First-principles data

4H-CSi, started as P63mc; DFT (PBE); ΔE (vs. P3m1 phase) -0.33 meV atom⁻¹